| formula | symmetry | case | functional | remark | result |
|---|---|---|---|---|---|
| CH3CCH* → CH3CC* + H* on the Al-terminated Al3Ti(110) surface | - | - | harmonic transition-state theory on rev-vdW-DF2 | this method missed its lab check on barriers | base-10 logarithm of the forward reaction rate constant in s⁻¹ at 200 °C 5.2; base-10 logarithm of the forward reaction rate constant in s⁻¹ at 300 °C 6.8; base-10 logarithm of the forward reaction rate constant in s⁻¹ at 400 °C 7.9; log10 of the site-normalized backward rate constant in s⁻¹ at unit coverages, 300 °C 10.4; log₁₀ of the surface reaction probability per collision from the gas phase at 300 °C 0.0 |
| amorphous SiO2 film surface with an areal OH density of 4.1/nm² | - | reaction O-H* + HfCl4 → O-HfCl3* + HCl at a full inhibitor layer of trimethoxy(phenyl)silane (bound by SiPh(OMe)3 + H* → SiC8H11O2* + CH4O; 2.1 per nm²), 1.45 nm² periodic slab model | optB88-vdW//r2SCAN+rVV10 | not checked against measurements; one patch of a glass that a learned potential made; the slab has a lower form | energy of the transition state with respect to the separated reactants -0.73 eV; activation energy from the adsorbed state 0.65 eV; increase in TS energy caused by the inhibitor, relative to the uninhibited surface, each at its best site -0.04 eV; ΔEr for forming the adsorbed products from the non-interacting reactants -0.96 eV; overall energy change of reaction from isolated reactants to isolated products -0.62 eV |
| bare Ru(0001) | - | reaction Hf(NMe2)4 → Hf(NMe2)3* + NMe2* (Hf(NMe2)4 = tetrakis(dimethylamido)hafnium) at a full inhibitor layer of diethyl sulfide (bound by Et2S → C2H5S* + C2H5*; 2.5 per nm²), 1.57 nm² cell, gas at 10 Pa | transition-state theory on r2SCAN+rVV10 | not checked against measurements; an unconfirmed saddle; the inhibitors move aside, over an unknown barrier; with estimated vibrations | log10 of the frequency factor for reaction of the adsorbed molecule in s⁻¹ at 250 °C 8.6; log10 of the first-order rate constant for reaction of the adsorbed species, in s⁻¹, at 250 °C -4.4 |
| amorphous In-Zn oxide (In:Zn = 1:3) | - | O atom (bonded to 2 In and 2 Zn at 1.96 to 2.18 Å), defect-free, quenched sample 4 | HSE06 on r2SCAN geometries | such values missed their lab check; a learned potential made the glass | ¹⁷O C_Q -3.07 MHz |
| glassy SiO_x at x = 1.75 (Si40O70 structural model) | - | reaction Si-O + H2O → Si-OH + H-O of one molecule with one Si-O bond, at a typical Si–O–Si linkage of 127°, breaking bond 1.62 Å, target Si bonded to 4 O, leaving O to 2 Si | rev-vdW-DF2 on r2SCAN+rVV10 geometries | the same calculation in r2SCAN+rVV10 missed its lab check on reaction energies; the glass is a bond-switching model | E(product) − E(empty glass) − E(free molecule) 0.64 eV |
| α-AlF3(01-12) at its fivefold site | - | reaction Al* + 3 F* + 3 Sn(acac)2(g) → Al vacancy + Al(acac)3(g) + 3 SnF(acac)(g) at a top Al atom (originally bonded to 5 F), 1.92 nm² cell | RPBE//r2SCAN+rVV10 | r2SCAN+rVV10 missed its lab check on which materials etch | overall reaction energy per atom removed 1.33 eV |
| Mo | Im-3m, #229 | interstitial C-C pair, 108-atom host supercell | RPBE on rescaled r2SCAN geometries | not checked against measurements; the interaction reaches far, so further shells and periodic images may matter | Eb of the most stable configuration found (Eb > 0 for attraction) 0.326 eV |
| t-ZrO2 (100) slab in vacuum (P42/nmc, 8 cation layers) | - | indexing cell: 3.6 × 3.6 × 5.2 Å, supercell: 2×1, surfaces: bare | r2SCAN+rVV10 | not checked against measurements | energy of the uncleaved crystal above the bulk monoclinic phase (space group P21/c) 60.9 meV per cation |
| aqueous half-reaction [MoCl(OH)4(H2O)]⁻ + H⁺ + e⁻ ⇌ [MoCl(OH)3(H2O)2]⁻ | - | - | r2SCAN-D4/SMD//B3LYP-D4 with no outer waters | the same calculation in ωB97M-V/SMD missed its lab check; the method's mean absolute error on like measurements is 0.26 V; a structure keeps a stray imaginary mode | standard reduction potential E° versus the standard hydrogen electrode -0.82 V |
| water-induced Si–H scission in the Si model cluster Si(SiH3)F2-H under aqueous conditions | - | in neat water with 3 additional explicit waters, associative route | DLPNO-CCSD(T)/CBS//B3LYP-D4 plus ωB97M-V/SMD solvation | this method missed its lab check | Gibbs free energy of the reactant complex relative to the separated reactants at 25 °C 23.0 kJ mol⁻¹; Gibbs energy change at 25 °C on going from the separated reactants to transition state 1 (Si-O formation accompanied by 2 H transfers) 63.0 kJ mol⁻¹; ΔG of the adduct intermediate with respect to the separate reactants at 25 °C 38.4 kJ mol⁻¹; ΔG(separated reactants → TS2) for Si–H bond cleavage with transfer of H at 25 °C 74.6 kJ mol⁻¹; Gibbs free energy change from the separated reactants to the product complex at 25 °C -79.8 kJ mol⁻¹ |
| Ru(EtCp)2 adsorbed on bare Co(0001) | - | associative (non-dissociative) adsorption at 0.68 nm⁻² | r2SCAN+rVV10 | - | length of the shortest adsorbate-to-surface C-Co bond 2.27 angstrom; length of the shortest adsorbate-to-surface H-Co bond 1.87 angstrom; largest change in Ru-C bond length on adsorption 0.044 angstrom; largest change in C-H bond length on adsorption 0.044 angstrom; largest change in C-C bond length on adsorption 0.043 angstrom |
| antipolar orthorhombic (Pbca) Hf0.5Zr0.5O2 with N on 3.12% of the anion sites and compensating vacancies on 1.56% of the O sites | - | stress-free, one quasi-random Hf16Zr16O61N2 cell | HSE06 on r2SCAN+rVV10 geometries | not checked against measurements | E − E_Pca2_1 -7.3 meV per formula unit |
| V_O in a-Ga-Zn-O (Ga:Zn = 1:1) | - | 162-atom supercell, sample 7 | HSE06 (relaxed in HSE06) + transition-state theory with r2SCAN prefactors | a learned potential made the glass; not checked against measurements | diffusion activation energy of the defect (charge state +2, 100–400 °C) 1.72 eV; log10 of the Arrhenius prefactor of the diffusivity in cm²/s for charge +2 between 100 and 400 °C -1.0 |
| LaRh3Ga2 | P6/mmm, #191 | at the r2SCAN equilibrium geometry | GGA-PBEsol | - | ⟨vF⟩ 6.32 ×10⁵ m/s |
| second intermediate in the aqueous cleavage of the Si-N bond of Si(NHSiH3)2F-NHSiH3 (a cluster model of silicon nitride) by acid hydrolysis with H3O⁺ | - | 3 further explicit waters, etchant at 1 mol/L, associative path; at this point: adduct | ωB97M-V/SMD//B3LYP-D4 | - | Si-N WBO (bond to leaving group) 0.78; IAO-derived charge of the silicon center 1.79 e; q_IAO(leaving N) -1.18 e; WBI of the newly formed Si–O bond 0.62 |
| HfN | Fm-3m, #225 | vacancy-assisted Mn migration, occupying the N lattice site, associated with a missing N atom | r2SCAN meta-GGA | not checked against measurements; activation energies built on it missed their lab check | migration barrier in all three dimensions 2.46 eV; E_saddle,max (solute hops) − E_min (solute–vacancy pair) 1.87 eV |
| gaseous CdH2 | - | name: cadmium dihydride | CCSD(T)//ωB97X-D3(BJ) | not checked against measurements | vertical IP 10.41 eV; adiabatic ionization energy 10.18 eV |
| rock salt MgO | - | Na atom occupying a Mg lattice site (Na_{Mg}), q = -1, defect density 1×10²⁰ cm⁻³, without phonon-carrier scattering | PBEsol (partly with r2SCAN force constants) + T-matrix and Boltzmann transport | the same calculation in r2SCAN missed its lab check on dopants that give free carriers | mean inverse phonon lifetime at 2 THz from the defect mass difference alone 0.00029 ns⁻¹; mean inverse phonon lifetime at 3 THz from the defect mass difference alone 0.0016 ns⁻¹; mean inverse phonon lifetime at 4 THz from the defect mass difference alone 0.0056 ns⁻¹; mean inverse phonon lifetime at 6 THz from the defect mass difference alone 0.040 ns⁻¹; mean inverse phonon lifetime at 8 THz from the defect mass difference alone 0.44 ns⁻¹; mean inverse phonon lifetime at 12 THz from the defect mass difference alone 0.44 ns⁻¹ |
| gaseous FeCl(CO)2 | - | name: dicarbonylchloroiron | ωB97M-V//ωB97X-D3(BJ) | not checked against measurements; unsure, as CCSD(T) disagrees; a ground state's spin is unsure; spin-contaminated | EA_adiab 1.81 eV |
| bimolecular gas-phase abstraction step SiCl3 + RuF5 → SiCl3F + RuF4 | - | - | ωB97X-D3(BJ) | - | Hirshfeld charge of Ru in the first product 0.99 e; length of the new silicon–fluorine bond in the second reaction product 1.58 angstrom; second-product Mayer bond order for the newly created Si–F bond 1.18; Si Hirshfeld charge (product 2) 0.42 e |
| amorphous InGaZnO4 (a-InGaZnO4) | - | O atom (neighbours Ga at 1.86 Å (which has 4 O), Zn at 1.98 Å (4 O), Zn at 2.24 Å (4 O), In at 2.25 Å (5 O); 2.43 Å from the defect) at an O vacancy (charge +2; the missing O was bonded to 2 In, 1 Ga and 1 Zn; nearest metals Ga at 2.1 Å, In at 2.4 Å, Zn at 2.6 Å, In at 2.8 Å and Zn at 3.2 Å), convolved with a 1 eV broadening function, energies calibrated on the observed peak of ZnO | LAK with a full core hole on r2SCAN geometries | not checked against measurements; a learned potential made the glass; includes a lasting rearrangement of the glass | O K-edge XAS peak cross-section (1st of 3 peaks) 1.08 Mb; oxygen K-edge photoabsorption cross section at peak 2 of 3 0.64 Mb; O K-edge absorption cross section at the 3rd of 3 peaks 0.32 Mb |
| Zr2Si | I4/mcm, #140 | paired Zr and Si vacancies | r2SCAN meta-GGA | not checked against measurements; its lowest form is 2 × Si vacancy plus Si on Zr's site; uses lower magnetic states in which it wasn't relaxed | saddle-point volume minus initial-state volume for a jump along c -5.3 Å³; attempt frequency ν* along the c axis (Vineyard) 86 THz; modulus of the saddle-point imaginary phonon frequency for c-axis migration 3.8 THz |
| O-deficient site (V_O) with added N close to the a-SiO2/a-InGaZnO4 interface | - | 1.3 Å deep in a-InGaZnO4, measured from interface 1 | HISS | one site in one model; a lower structure may be missing; the passivant doesn't stay bonded at the defect; includes a wider rearrangement of the stack; an unsure charge correction; not checked against measurements | dissociation energy for release of a free N atom, EF = E_VBM of a-InGaZnO4 5.62 eV; binding energy Eb referenced to an isolated N atom, positive for a bound state, for the Fermi level at the middle of the amorphous InGaZnO4 band gap 2.07 eV |
| V_O in a-In-Ga-O (In:Ga = 1:1) | - | - | r2SCAN meta-GGA | a learned potential made the glass; not checked against measurements | standard deviation over samples of the barrier to long-range migration out of the deepest site, charge state +2 0.23 eV |